bare C54-TiSi2(001), Cl atom (bonded to Mo, and to Ti of the surface; one of 3 alike) of intact adsorbed MoOCl4, coverage 0.64 per nm²
functional: RPBE ΔSCF on r2SCAN+rVV10 geometries
remark: not checked against measurements; the thin slab distorts; the surface is metastable, as it has a lower form; partly dissociated, with a bond stretched by over 18%; at best metastable, as a reacted form is lower
ΔBE(Cl 2p3/2) vs. Cl bonded to Mo in MoOCl4(g) (adsorbate-free surface work function Φ added): -3.50 eV

a-HfO2 (6.7 OH/nm²), Cl atom (bonded to W, and to Hf of the surface) of intact adsorbed WCl6, θ = 0.84 nm⁻²
functional: HSE06 ΔSCF on r2SCAN+rVV10 geometries
remark: not checked against measurements; one small patch, and a learned potential made the glass; at best metastable, as a reacted form is lower; a bond of the surface opens
Cl 2p3/2 core-electron binding energy shift (ΔCEBE) relative to Cl bound to W in an isolated WCl6 molecule: -3.24 eV

bare wurtzite ZnO(10-10), Cl atom (bonded to Hf, and to Zn of the surface; one of 4 alike) of intact adsorbed HfCl4, coverage 0.75 per nm²
functional: HSE06 ΔSCF on r2SCAN+rVV10 geometries
remark: not checked against measurements
Cl 2p3/2 core-electron binding energy shift (ΔCEBE) relative to Cl bound to Hf in an isolated HfCl4 molecule: -1.78 eV

bare Rh(111), Cl atom (in Cl2OW; bonded to W) of reacted WOCl4 (split into Cl2OW (on Rh) and 2 × Cl (on Rh)), coverage 1.01 per nm²
functional: r2SCAN ΔSCF on r2SCAN+rVV10 geometries
remark: not checked against measurements; other products may be lower
ΔBE(Cl 2p3/2) vs. Cl bonded to W in WOCl4(g) (adsorbate-free surface work function Φ added): -2.20 eV
Cl 2p3/2 BE shift, initial-state part (adsorbate-free surface WF added, reference: Cl bonded to W in gas-phase WOCl4): -0.10 eV
Cl 2p3/2 BE shift due to final-state effects, referenced to Cl bound to W in WOCl4 vapor (WF of the adsorbate-free surface added to the BE): -2.10 eV

θ-TaN(0001), with a full layer of NH in the places of the next N, Cl atom (in Cl3Ta; bonded to Ta; accepting an H bond from N; Cl-Ta 2.39 Å; one of 2 alike) of the adsorbed product of the step N-TaCl4* + H → N-TaCl3* + HCl (earlier: TaCl5 binds at N-H and loses Cl as HCl), θ = 1.12 nm⁻²
functional: RPBE ΔSCF on r2SCAN+rVV10 geometries
remark: not checked against measurements; an idealized termination; the program warned about the relaxation's electronic state; the slab is probably too thin, so it may be 0.4 eV off; the product may have lower forms
ΔE_B(Cl 2p3/2) + Φ(adsorbate-free surface), relative to the average over 5 Cl bonded to Ta in gaseous TaCl5: -5.09 eV

clean TiN(100) slab, Cl atom (bonded to Ti of the surface; one of 2 alike) of intact adsorbed SOCl2, θ = 0.86 nm⁻²
functional: r2SCAN ΔSCF on r2SCAN+rVV10 geometries
remark: not checked against measurements; partly dissociated, with a bond stretched by over 18%; at best metastable, as a reacted form is lower
ΔBE(Cl 2p3/2) vs. Cl bonded to S in SOCl2(g) (adsorbate-free surface work function Φ added): -5.47 eV
Cl 2p3/2 BE shift, initial-state part (adsorbate-free surface WF added, reference: Cl bonded to S in gas-phase SOCl2): -2.83 eV
Cl 2p3/2 BE shift due to final-state effects, referenced to Cl bound to S in SOCl2 vapor (WF of the adsorbate-free surface added to the BE): -2.64 eV

pristine Cu(111), Cl atom (bonded to 3 Cu of the surface; one of 2 alike) of the adsorbed product of the step WCl4* → WCl3* + Cl* (earlier: WCl5 dissociates at its bond to Cl), θ = 1.14 nm⁻²
functional: RPBE ΔSCF on r2SCAN+rVV10 geometries
remark: not checked against measurements; the product may have lower forms
ΔBE(Cl 2p3/2) vs. Cl bonded to H in HCl(g) (adsorbate-free surface work function Φ added): -4.44 eV

bare In0.5Ga0.5As(110), Cl atom (bonded to Mo, and to In of the surface) of intact adsorbed MoO2Cl2, coverage 0.69 per nm²
functional: r2SCAN ΔSCF on r2SCAN+rVV10 geometries
remark: not checked against measurements; the alloy is an ordered stand-in
Cl 2p3/2 core-electron binding energy shift (ΔCEBE) relative to Cl bound to Mo in an isolated MoO2Cl2 molecule: -2.88 eV
initial-state contribution to the chlorine 2p3/2 chemical shift from chlorine bonded to molybdenum in MoO2Cl2 vapour: -0.77 eV
screening contribution to the Cl 2p3/2 binding energy shift with respect to Cl bound to Mo in gaseous MoO2Cl2: -2.11 eV